Simulation summary

Q: What does LAK give for N at O's lattice site in an m-HfO2(010) stack between Mo(110) electrodes (interface #1, 1.4 Å from the electrode's outermost atomic layer, first shell of 2 Hf and 2 Mo, 9.4×10¹³/cm²) (remark: one site in one model)?
A: The number of electrons transferred from the defect to the electrode (Bader) is -0.28 and the net Bader charge of the N atom is -1.67 e.

Task: estimate the HSE06 result for Ru on Al's site in a stack of amorphous Al2O3 between Ru(0001) electrodes (interface #1, 2.0 Å from the electrode's outermost atomic layer, first shell of 3 O and 2 Ru, 10.5×10¹³/cm²) (remark: one site in one model; includes a false magnetism of the electrode).
Answer: number of electrons transferred from the defect to the electrode (Bader) -0.78 and net Bader charge of the Ru atom 0.78 e